Calculated properties

formula, space group, method, volume per atom [Å3/atom]
Mg₄SnSiO₈, "P2/m, no. 10", rigid-ion Morse (force field), 10.3